DFT results

HSE06 on r2SCAN geometries predicts that an O atom (bonded to 1 In and 2 Ga; 3.45 Å from the defect) at an O vacancy (charge +2; the missing O was bonded to 3 Ga; nearest metals Ga at 2.1 Å, Ga at 2.5 Å, Ga at 2.8 Å, Ga at 3.1 Å and Ga at 3.2 Å) in amorphous InGaO_x (In/Ga = 1/5) (remark: such values missed their lab check; a learned potential made the glass; the sign means little, as η is near 1) has an oxygen-17 quadrupolar coupling C_Q of 5.55 MHz.

r2SCAN on r2SCAN+rVV10 geometries predicts that a Si atom (bonded to 4 Cl) of intact adsorbed SiCl4 on amorphous HfO2 with 6.7 F per nm² (coverage 0.84 per nm²) (remark: one small patch, and a learned potential made the glass; the surface is metastable, as it has a lower form; at best metastable, as a reacted form is lower) has a Q_Bader of Si (ground state) of 2.90 e, an atoms-in-molecules (AIM) charge on Si with the core vacancy present and its charge counted of 2.34 e and an increase in the adsorbate's Bader electron population with the core hole (an overestimate of the charge transfer) of 0.09.

r2SCAN+rVV10 predicts that the band of the antisymmetric Si-C stretch of CH3 bonded to Si (mixed with the rock of CH3 bonded to Si; motion of the slab's own bonds; the lower in wavenumber of 2 such; one mode per cell) at the reacting site after the step N-H* + SiMe3(NMe2) → N-SiMe3* + HNMe2 on α-cristobalite SiO2(101) with a surface NH2 density of 4.9 nm⁻² (in-plane cell area of 1.6 nm²) (remark: one of several forms of this termination; the product may have lower forms; less sure, as it couples to atoms that were held) has a share of the assigned vibration in the band of 50 %.

PBEsol on HSE06 geometries predicts that the N_O-Ge_Ga complex in β-Ga2O3 [#12] (charge +1, spin 1/2, on the Ga site with 4 O at a mean 1.84 Å and the O site with 3 Ga at a mean 1.87 Å, about C1 symmetry, nucleus: Ge with 3 O at 1.76 to 1.77 Å and 1 N at 1.83 Å, part of the defect, 1.83 Å from the atom with the most spin) (remark: the isotropic part lacks core polarization) has an a_iso(⁷³Ge) of 17.9 MHz and a ⁷³Ge axial hyperfine parameter b (defined by A∥ = a + 2b) of 0.40 MHz.